First-principles data

PET-OMAD-S (machine-learned potential) gives BiK2SbF12 (Cmmm, orthorhombic) (-1.5% uniaxial deformation along [100]) an energy relative to the unstrained cell of 0.231 meV/atom and a uniaxial stress, positive in tension of -0.270 GPa.

SevenNet-0 (machine-learned potential) predicts that VTaTi2ZrN5 (Imm2, orthorhombic) (-1.5% uniaxial deformation along [001]) has an energy relative to the unstrained cell of 1.469 meV/atom and a uniaxial stress, positive in tension of -3.081 GPa.